DFT results

Pd2PtNi12 (C2/m, No. 12) was studied in DFT-PBEsol (remark: doubtful: it includes the strain energy of another functional's geometry), where its formation energy equals 0.08 eV per atom.

Within DFT-PBEsol, Hf3Zr2C5(010) (Immm, No. 71) (4.6 Å film) is found to have a surface energy of 2.01 J/m².

Within DFT-PBEsol, the (010) surface of Cu2SnS3 (Cc) (17.1 Å film) is found to have an electron affinity of 4.91 eV.

Hf3MoN4 (Pmn21) was studied in DFT (LDA), where its density of states within about 0.4 eV of the Fermi level equals 0.385 states/eV per atom.

Within DFT-r2SCAN, MnFeNi(11-20) (P3m1, No. 156) (4.9 Å film) (remark: doubtful) is found to have a calculated band gap of 0.00 eV.

ZnCd3Te2Se2 (Fmm2) was studied in PET-MAD-S 1.6 (machine-learned potential), where its volume equals 30.2 Å³ per atom.

Within DFT-r2SCAN, chalcopyrite CuGaSe2(110) (3.9 Å film) (remark: doubtful: it includes the strain energy of another functional's geometry) is found to have a surface energy of 0.36 J/m².

Within DFT-PBEsol, ZnCd3Te4 (P-43m) is found to have a highest zone-centre vibration of the computed cell of 168.0 cm⁻¹ and an energy of mixing from ZnTe and CdTe in the F-43m structure of 6.426 meV/atom.